First-principles data

r²SCAN run on CuIr2Nb (space group I4/mmm) finished: density of states within about 0.2 eV of the Fermi level = 0.530 states/eV per atom, mean Fermi velocity = 5.333 10⁵ m/s
HISS run on HgCu2GeS3Se(0 1 0) slab (space group Cm), 7.8 Å thick layer finished: calculated band gap = 2.51 eV
GGA-PBEsol run on Sn2InNi9 (space group P4/mmm), neutral Ni vacancy (V_Ni) (site 3 of 4), supercell of 48 atoms (remark: doubtful: two programs disagree under PBEsol) finished: net spin moment of the cell = 1.691 μB
r²SCAN run on V2W3C2N3 (space group P3m1), Sb substituting for W (site 3 of 3), 1 in 12 finished: density of states within about 0.4 eV of the Fermi level = 0.267 states/eV per atom
HSE06+BSE run on ZnPbSeTe (space group P3m1), two-dimensional structure, 1-layer finished: binding energy of the lowest direct exciton = 0.458 eV, energy of the lowest bright exciton = 1.499 eV
GGA-PBEsol run on InGaAlSb3 (space group Amm2) finished: density of states within about 0.4 eV of the Fermi level = 0.342 states/eV per atom
GGA-PBEsol run on Mn3SiC (space group I4/mcm) (remark: doubtful) finished: density of states within about 0.4 eV of the Fermi level = 0.683 states/eV per atom, spin polarisation near the Fermi level = 3.79 %, largest spin moment on one atom = 1.298 μB
GGA-PBEsol run on RhAl3 (space group P63/mmc) finished: bulk modulus = 144 GPa
GGA-PBEsol run on Mg3Ag2Ga9 (space group Immm) finished: formation energy = -0.11 eV per atom
LDA run on Al6IrSi2(10-10) slab (space group P-62m), 11.5 Å thick layer (remark: doubtful: it includes the strain energy of another functional's geometry) finished: surface energy = 1.05 J/m²
HSE run on Mg5S4Se (space group I4/mmm) finished: formation energy = -1.54 eV per atom
GGA-PBEsol run on Ge4SSe3, In replacing Ge (In_Ge) (site 1 of 3) in a sheet, 1 in every 16 substituted finished: lattice constant a = 7.830 Å, lattice constant b = 8.090 Å, height between the outermost atoms = 2.759 Å, mean distance from the doped site to its 3 nearest neighbours = 2.732 Å, change in area per atom = -0.018 %
PET-OMat-S (machine-learned potential) run on Sn2Si7C3 (space group Cm) finished: transverse speed of sound in a polycrystal = 2.785 km/s, elastic Debye temperature = 365.1 K
r²SCAN run on NbZrHf2N4 (space group R-3m), Sc replacing Zr (Sc_Zr), 1 in every 4 substituted (remark: doubtful) finished: density of states within about 0.4 eV of the Fermi level = 0.341 states/eV per atom
OFR2 run on In6AlSb7 (space group P1), neutral In vacancy (site 4 of 6), 28-atom cell finished: calculated gap between filled and empty levels = 0.000 eV
MS0 run on Sn6Ti3S6PSe11 (space group Cm) finished: density of states within about 0.4 eV of the Fermi level = 0.373 states/eV per atom
HSE run on Al3In4PAs6 (space group R3m), neutral As vacancy (V_As) (site 4 of 6), supercell of 42 atoms (remark: doubtful) finished: calculated widest gap near the Fermi level = 0.311 eV
PET-MAD-S 1.6 (machine-learned potential) run on Cs3BAs2 (space group C2/c) finished: volume = 39.5 Å³ per atom
LDA run on RhAgCuI6 (space group R3) finished: calculated band gap = 0.00 eV
LDA run on Al3Sc5(1 1 0) slab (space group P4/mmm), 11.0 Å thick layer finished: density of states within about 0.2 eV of the Fermi level = 1.196 states/eV per atom
TM run on Hf3PdNiSi3 (space group Amm2), neutral Si-on-Pd antisite, 48-atom cell finished: density of states within about 0.4 eV of the Fermi level = 0.426 states/eV per atom
BLYP run on VTiTa3C5 (space group R3m) finished: density of states within about 0.4 eV of the Fermi level = 0.367 states/eV per atom
SevenNet-l3i5 (machine-learned potential) run on Nb2Ti2SrO6 (space group Cmmm), Cl replacing O (Cl_O) (3-fold site), 1 in every 18 substituted finished: substitution energy = 2.36 eV
GGA-PBEsol run on W6NbCN6 (space group P3m1) finished: elastic constant C33 = 773.6 GPa, elastic constant C44 = 142.9 GPa, Poisson's ratio (Hill average) = 0.290
HISS+SOC run on Al2Cu2PtRhTi2 (space group P-4m2) finished: density of states within about 0.4 eV of the Fermi level = 0.411 states/eV per atom
GGA-PBEsol run on MgPt4PdSb (space group P4/mmm), neutral Pd-on-Mg antisite, 28-atom cell, from the pure elements finished: formation energy = 2.37 eV
TASK run on Ir5ZrP (space group P4/mmm), neutral Ir-on-Zr antisite defect (Ir_Zr), supercell of 28 atoms finished: density of states within about 0.4 eV of the Fermi level = 0.557 states/eV per atom
PET-OMAD-S (machine-learned potential) run on BiIn(1 1 0) slab (space group I4/m), 8.5 Å thick layer finished: surface energy = 0.37 J/m²
r²SCAN run on SiO2 (space group C2/c), Cu replacing Si (Cu_Si) (site 1 of 2), 1 in every 12 substituted finished: substitution energy = 10.80 eV
SCAN+rVV10 run on Heusler AlFe2Mn, Pb replacing Al (Pb_Al), 1 in every 8 substituted (remark: not the ground state; doubtful: the result may owe much to the strain of another method's geometry) finished: density of states within about 0.4 eV of the Fermi level = 1.019 states/eV per atom, spin polarisation near the Fermi level = -21.19 %, net spin moment of the cell = 48.47 μB, largest spin moment on one atom = 2.260 μB
GGA-PBEsol run on Tl5Br4I(1 1 0) slab (space group I4/mmm), 13.3 Å thick layer finished: electron affinity = 2.97 eV
optPBE-vdW run on FePt4Pd4 (space group I4/mmm), (110) surface, 17.4 Å film finished: work function = 5.35 eV